Compound & Symmetry & Case & Functional & Remark & Result \\
\hline
bare monoclinic HfO2(001) & - & F atom (bonded to W, and to Hf of the surface; F-W 2.15 Å, F-surface Hf 2.13 Å) of intact adsorbed WF6, coverage 0.95 per nm² & r2SCAN ΔSCF on r2SCAN+rVV10 geometries & its lab check passed, but had no case like this; the surface is metastable, as it has a lower form; at best metastable, as a reacted form is lower; a bond of the surface opens & F 1s core ionization energy (relative to the vacuum level of the surface with no adsorbate, calibrated using one experimental peak) 691.23 eV \\
BP & F-43m & in shear on (111) along [-1-12], other stresses relaxed & r2SCAN & - & shear stress (true) at 21% applied shear strain 35.5 GPa; shear stress (true) at 24.5% applied shear strain 39.5 GPa; shear stress (true) at 26.2% applied shear strain 40.5 GPa; shear stress (true) at 28% applied shear strain 39.7 GPa; shear stress (true) at 31.5% applied shear strain 29.2 GPa \\
bare Rh(111) & - & ordered monolayer of the carboxylic acid C12H24O2 (R-COOH → RCOO* + ½ H2, R = undecyl) & optB88-vdW on rev-vdW-DF2 geometries & not checked against measurements; a small difference, which magnifies errors & ΔE per added molecule (4.02 → 4.60 molecules/nm², ΔE < 0 favorable) -2.1 eV; ΔE per added molecule (4.60 → 5.36 molecules/nm², ΔE < 0 favorable) -2.0 eV \\
HfZrO4 & Pc & C on O's site next to Mg on Hf's site, polar orthorhombic phase, Hf and Zr in alternate (001) planes, charge -2, on the O site with 2 Hf at 2.04 to 2.14 Å and 1 Zr at 2.17 Å, atom: O with 1 C at 1.53 Å, 1 Mg at 2.03 Å, 1 Zr at 2.10 Å and 1 Hf at 2.73 Å, 1.5 Å from the defect & PBEsol ΔSCF on r2SCAN geometries & such values missed their lab check & O 1s core-level shift relative to the same site in the perfect crystal 0.61 eV; ΔEB(O 1s) relative to the perfect-crystal O site average 0.39 eV \\
Cu/Mg(0001) (single adatom, B step, triangular microfacet) & - & - & RPBE & the same calculation in r2SCAN+rVV10 missed its lab check on metal adatoms; the adatom is metastable, as it's lower once it enters or rearranges the surface & E_ads at the step foot (vs. free atom, negative = bound) -2.765 eV \\
rupture of the Si–N linkage of SiH(OH)2-NHSiH3, a molecular model of silicon nitride, by HF together with H3PO4 in aqueous medium & - & 1 M pre-complexed etchant, +3 explicit H2O, associative route & ωB97M-V/SMD//B3LYP-D4 & this method missed its lab check & relative electronic energy of the pre-reactive complex (separated reactants set to zero) -45.4 kJ/mol; electronic energy of the first transition state (Si–F bond formation with 2 hydrogen transfers) with respect to the isolated reactants -34.2 kJ/mol; E_elec rel. to isolated reactants (INT, adduct) -94.6 kJ/mol; electronic energy of the exit-channel complex relative to the separated-reactant asymptote -123.4 kJ/mol \\
W & Im-3m & ordered alloy with silver at a site fraction x = 1/16 on the tungsten sublattice, charge-neutral W15Ag cell with Pm-3m symmetry, uniaxial tensile loading along [100], all other stress components relaxed to zero & r2SCAN & - & volume strain εV in tension at ε = 15% 4.0 %; volume strain εV in tension at ε = 16.3% 4.1 %; volume strain εV in tension at ε = 17.5% 4.2 %; volume strain εV in tension at ε = 18.1% 4.0 %; volume strain εV in tension at ε = 18.8% 3.9 %; volume strain εV in tension at ε = 20% 3.5 % \\
gaseous SiCl2(OEt) & - & name: dichloro(ethoxo)silicon & binary-encounter-Bethe (BEB) theory on G0W0 levels//ωB97X-D3(BJ) & not checked against measurements & electron-impact total ionization cross section (TICS) at 10 eV 0.118 Å²; electron-impact total ionization cross section (TICS) at 12 eV 0.358 Å²; electron-impact total ionization cross section (TICS) at 15 eV 2.06 Å²; electron-impact total ionization cross section (TICS) at 20 eV 5.92 Å²; electron-impact total ionization cross section (TICS) at 30 eV 11.5 Å²; electron-impact total ionization cross section (TICS) at 50 eV 16.0 Å² \\
fragmentation of cyclo[CH(SiI)CHCHCHCH] into Cp and SiI (all species adsorbed) on the (210) plane of HfSi (Si termination, axes ordered b < c < a) & - & - & RPBE//rev-vdW-DF2 & the saddle has no imaginary mode on a rigid slab & activation energy from the adsorbed reactant 0.62 eV \\
Nb in place of one Mo atom 4.6 Å below the Mo/Si-terminated tetragonal MoSi2(110) surface & - & - & BEEF-vdW on rescaled rev-vdW-DF2 geometries & the same calculation in rev-vdW-DF2 missed its lab check on pure metals & formation energy of substitutional Nb on the Mo site (referenced to the elemental solids) 0.22 eV \\
hydroxylated α-quartz SiO2(0001) with 9.7 geminal silanols per nm² & - & etch step (*O)2Si(OH)2 + HCl(g) + H2O(g) → (*O)2SiCl(OH) + H2O(g) + H2O(g) (HCl replacing OH, with H2O as the proton's relay), 1.44 nm² supercell & ωB97M-V//r2SCAN+rVV10 & not checked against measurements; a proton is already shared or passed in the adsorbed state & total co-adsorption energy of the two molecules in the initial state, negative for binding -0.69 eV \\
clean m-ZrO2(-111) & - & surface Zr atom (bonded to 6 O, and to N of the adsorbate; 0.9 Å below the adsorbate-free surface's top heavy atom; one of 2 alike) beside intact adsorbed SiH(NMe2)3, coverage = 0.75/nm2 & HSE06 ΔSCF on r2SCAN+rVV10 geometries & its lab check passed, but had no case like this; its calibration, in a metal, may not carry over; less sure, as electrons probably drifted into a level that the hole pulls down; less sure for a transition metal in a compound & Zr 3d5/2 core ionization energy (relative to the vacuum level of the surface with no adsorbate, calibrated using one experimental peak) 186.53 eV \\
ZrB2 & P6/mmm & Si at the B position & optB86b-vdW on r2SCAN geometries & not checked against measurements; may not be converged with the cell's size & heat of solution of silicon (references: bulk Si and bulk B) 2.17 eV \\
Ga3AlP4 & P-43m & Mn at an interstitial site, ordered phase of the alloy & r2SCAN with HSE06 band edges & a lower state may be missing & 0–0 transition energy for hole capture starting from charge state +1 1.19 eV; relaxation energy E_rel (hole capture, initial charge +1) 0.16 eV; mean phonon energy ħω for hole capture at q = +1 31 meV; lower limit on the Huang–Rhys factor for hole capture by a center of charge +1 5.1; crossing-point barrier for nonradiative multiphonon hole capture by the center in charge state +1 1.66 eV; emission bandwidth at 300 K for hole capture by a center of charge +1 0.23 eV \\
Ag & Fm-3m & Pd replacing Ag at the coherent twin interface with (111) twin plane & RPBE on rescaled r2SCAN geometries (VASP) & not checked against measurements & segregation energy at the site closest to the fault plane (negative = bound) 0.011 eV; segregation energy at the lowest-energy site near the fault (negative = bound) 0.006 eV \\
2 × 1 H-covered (001) surface of cubic 3C-SiC & - & reaction SiH4(g) + H* → SiH3* + H2(g) (exchange with a surface group; the molecule's Si atom gives one of its own H atoms to the leaving group, and takes the surface's) at a surface Si atom, 1.52 nm² supercell & ωB97M-V//r2SCAN+rVV10 & not checked against measurements & ΔE_ads before reaction (negative if bound) -0.23 eV; net reaction energy including product desorption, from separated reactants to separated products 0.15 eV; energy of the adsorbed products relative to the separated reactants, before desorption 0.14 eV; product desorption energy 0.02 eV \\
bare zinc-blende ZnS(110) & - & etch step HF(g) → F (on 1 Zn) + H (on 1 S), with the surface's Zn-S parted (HF splitting its H-F bond, starting over Zn and S), 1.22 nm² cell & r2SCAN+rVV10 & not checked against measurements; the product is barely a minimum & reaction energy from the separated reactants to the product 0.26 eV \\
t-HfO2:Pr (P42/nmc) with 12.5% Pr on the cation sublattice and 3.12% charge-compensating V_O on the O sublattice & - & 0 GPa, Hf28Pr4O62 quasirandom supercell, single configuration & PBEsol & the same calculation in r2SCAN+rVV10 missed its lab check; the polar phase is strongly distorted; the tetragonal cell is distorted, and is tetragonal only on average & ΔE vs. Pca2_1 -11.1 meV per formula unit \\
the gas-phase ion-pair formation e⁻ + Hf(MeCp)Me → HfMe⁺ + MeCp⁻ + e⁻ & - & - & CCSD(T)//ωB97X-D3(BJ) & not checked against measurements & thermochemical threshold Eth(0 K) 9.11 eV \\
Al vacancy near the interface of pseudomorphic Al0.5Ga0.5N on GaN(0001) & - & 1.6 Å into the Al0.5Ga0.5N from interface 1, the Ga face, (0001), of GaN against Al0.5Ga0.5N, at a site bonded to 4 N, Fermi level at the VBM of GaN, against fcc Al & HISS & one site in one model; the defect moves or rebonds away from this site; includes a wider rearrangement of the stack; a hybrid's energy for a metal is a doubtful reference; not checked against measurements & formation energy of the +2 charge state 7.95 eV \\
Au at an Ni site in a-Ni50Ta50 & - & mean of the per-site values & RPBE on r2SCAN geometries & not checked against measurements; a learned potential made the glass; only 2 sites gave a value & ΔE_sub, reference: bulk Au, bulk Ni 0.79 eV \\
amorphous GaZnO_x (Ga/Zn = 5/1) & - & O atom (neighbours Ga at 1.89 Å (which has 4 O), Ga at 1.90 Å (4 O), Ga at 2.02 Å (5 O), Ga at 2.05 Å (5 O); 3.69 Å from the defect) at an O vacancy (charge +2; the missing O was bonded to 3 Ga; nearest metals Ga at 1.8 Å, Ga at 1.9 Å, Ga at 2.6 Å, Ga at 3.2 Å and Ga at 3.3 Å) & HSE06 ΔSCF on r2SCAN geometries & not checked against measurements; a learned potential made the glass; includes a lasting rearrangement of the glass; without the cell's charged background, about 0.2 eV higher per unit of positive charge & O 1s core-level binding energy shift relative to the O average in the defect-free film 1.00 eV \\
nitrogen vacancy near the Al2O3/Al0.25Ga0.75N(0001) interface & - & 0.9 Å inside Al0.25Ga0.75N from its N-polar (000-1) interface with Al2O3 (interface 2), bonded to 1 Al and 3 Ga & HISS & one site in one model; the same calculation in HSE06 missed its lab check & Et − Ev (+1/0), Al0.25Ga0.75N 4.16 eV; Et − Ev (0/-1), Al0.25Ga0.75N 4.57 eV \\
one Pb atom on a free-standing 1H-WS2 sheet with an O impurity on one S site of the upper surface & - & at the energy maximum along the penetration reaction coordinate & r2SCAN+rVV10 & - & height above the mid-plane of the sheet -0.03 Å; Bader partial charge of lead 0.79 e; Hirshfeld-partitioned spin magnetization on Pb 0.00 μ_B; spin moment of the whole cell (N↑ − N↓) 0.0 μ_B; minimum Pb–O distance 2.09 Å; minimum Pb–S distance 2.44 Å \\
AlN(0001) with 0.75 ML OH and 0.25 ML H2O on top Al sites & - & recoil ejection of H from the surface, outermost H atom with 1 H-O bond to the surface, 6.205 eV recoil along the outward surface normal, 1.00 nm² cell, 0 K, single trajectory & r2SCAN molecular dynamics & - & perpendicular kinetic energy E⊥ of H at 1.64 fs 4.32 eV; perpendicular kinetic energy E⊥ of H at 3.81 fs 1.59 eV; perpendicular kinetic energy E⊥ of H at 8.42 fs 0.33 eV; perpendicular kinetic energy E⊥ of H at 15.3 fs 0.28 eV; perpendicular kinetic energy E⊥ of H at 21.46 fs 0.28 eV; perpendicular kinetic energy E⊥ of H at 28.45 fs 0.26 eV \\
H interstitial close to the Ge(001)/Al2O3 interface & - & 1.8 Å into the amorphous Al2O3 from interface 1, the upper (001) face of Ge against Al2O3, bonded to 1 O at charge +1, bonded to 1 O at charge -1 & HSE06 & one site in one model; shallow levels aren't counted; the H stays a proton, with its electrons on the stack's own atoms & equilibrium charge state at EF = E_VBM of Ge 1 e; stable charge state at the Ge CBM -1 e \\
amorphous In-Ga-Zn oxide (In:Ga:Zn = 1:3:6) & - & Zn atom (bonded to 4 O; to 5 O without the defect; 3.13 Å from the defect) at interstitial H (charge +1; as a hydroxyl; nearest metals Ga at 2.4 Å, Zn at 2.6 Å, Zn at 2.6 Å, Ga at 2.8 Å and Zn at 3.1 Å) & HSE06 on r2SCAN geometries & such values missed their lab check; a learned potential made the glass & QCC C_Q for Zn-67 15.7 MHz \\
amorphous InZnO_x (In/Zn = 1/2) & - & O atom (bonded to 2 In and 2 Zn; to 2 In and 1 Zn without the defect; 3.38 Å from the defect) at an O vacancy (charge +2; the missing O was bonded to 2 In and 2 Zn; nearest metals In at 2.4 Å, In at 2.4 Å, Zn at 2.5 Å, Zn at 2.5 Å and Zn at 2.8 Å) & r2SCAN & such values missed their lab check; a learned potential made the glass; includes a lasting rearrangement of the glass & nuclear quadrupole coupling constant C_Q of ¹⁷O 2.04 MHz; EFG tensor asymmetry 0.33 \\
Ru2Al3 & I4/mmm & freestanding (110) thin film (t = 0.65 nm), conduction along [1-10] at 300 K, 3 atomic planes thick & RPBE on rescaled r2SCAN geometries & not checked against measurements & ballistic conductance divided by width (Gb/W) 5.60 G₀/nm; ballistic conductance per unit cross-sectional area 0.656 ×10¹⁵ S/m²; area-normalized ballistic conductance relative to bulk 1.31; σ/σ_bulk (same constant τ) 0.906 \\
zinc-blende GaP & F-43m & Ga self-interstitial, total magnetic moment 1 μB for q = +2 and 0 μB for q = +1, metastable configuration at q = +1 & HSE06 & such energies were too low in their lab check & photon energy of vertical emission on electron capture at charge +2, if radiative 1.51 eV; vertical electron photoionization energy of the defect in charge state +1 1.75 eV; vertical emission energy for radiative capture of a hole by the defect in charge state +1 0.51 eV; vertical hole photoionization energy of the defect in charge state +2 0.74 eV \\
clean ruthenium (0001) surface & - & ordered monolayer of the alcohol C10H5F17O (R-OH → RO* + ½ H2, R = 1H,1H,2H,2H-perfluorodecyl), surface density 2.65 molecules per nm², 1 in each cell & rev-vdW-DF2 & this kind of calculation missed its lab check; such tilts were far too large & chain tilt angle from the surface normal 50 deg \\
α-AlF3(01-12), five-coordinated site & - & ligand transfer F* + AlCl(CH3)2 → Cl* + AlF(CH3)2, which hands Cl to a top Al atom (originally bonded to 5 F), 1.92 nm² supercell & ωB97M-V//r2SCAN+rVV10 & not checked against measurements; the ligand ends on another atom & energy change from the most tightly bound state found to the separated products 2.85 eV \\